Simulation summary

FrAuS$_{2}$ (Cmcm, #63) by r2SCAN+rVV10 shifted to the HSE06 gap => a-axis refractive index at 589 nm 1.79, RI at 589 nm (along b) 2.32, refractive index n in the crystallographic c direction at λ = 589 nm 2.77
Y$_{4}$N$_{2}$S$_{3}$ (C2/m, #12) by r2SCAN shifted to the HSE06 gap => refractive index at 589 nm normal to the ab plane 2.48, a-axis refractive index at 589 nm 2.51, RI at 589 nm (along b) 2.52
TiGeO$_{4}$ (I$\bar{4}$m2, #119) by r2SCAN shifted to the HSE06 gap => n$_{o}$(589 nm) 2.12, refractive index n in the crystallographic c direction at λ = 589 nm 2.18
Na$_{3}$Ba$_{2}$EuBiSb$_{2}$ (Amm2, #38) by r2SCAN+rVV10 shifted to the HSE06 gap => a-axis refractive index at 589 nm 3.21, RI at 589 nm (along b) 3.17, refractive index n in the crystallographic c direction at λ = 589 nm 3.14